Computed values

formula  case  functional  remark  result
metal-insulator-metal stack (amorphous Al2O3, TiN(001) electrodes, O excess of 5.2 atoms/nm²)  O atom (bonded to 3 Al at 1.91 to 2.00 Å and 1 Ti at 2.04 Å; 2.0 Å into the amorphous Al2O3 from the electrode's outer plane) in a stack  PBEsol ΔSCF on r2SCAN geometries  atoms' shifts narrowly missed their lab check; one small model of the interface; the stack has a lower, rebuilt form; the shift's zero is unsure by a few tenths of an eV  ΔBE(O 1s) vs. the mean in amorphous Al2O3 at 3–5.5 Å from the metal 0.03 eV; initial-state term of ΔEB(O 1s) relative to the mean EB at 3–5.5 Å from the metal in the a-Al2O3 0.77 eV; O 1s final-state shift vs. the mean BE in a-Al2O3 at 3–5.5 Å from the metal -0.74 eV
OH-terminated amorphous HfO2 (6.7 OH nm⁻²)  O atom (in ClOS; bonded to S, and to Hf of the surface) of reacted SOCl2 (split into ClO2S (with O from the slab, on Hf) and Cl (on Hf)), surface coverage 0.84 nm⁻²  HSE06 ΔSCF on r2SCAN+rVV10 geometries  not checked against measurements; one small patch, and a learned potential made the glass; other products may be lower  chemical shift ΔEb of the oxygen 1s binding energy relative to oxygen bonded to sulfur in SOCl2 vapour -2.65 eV